Calculated properties

Formula & Space group & Theory & Result \\
\hline
Ni2PdSe4 & P-1 & r²SCAN & minimum nickel–selenium bond distance d_min 2.34 angstrom; minimum palladium–selenium bond distance d_min 2.54 angstrom \\
ZrCrSi2 & Pbam & r²SCAN & shortest Si–Si distance 2.36 angstrom; minimum chromium–silicon bond distance d_min 2.42 angstrom; minimum zirconium–silicon bond distance d_min 2.74 angstrom \\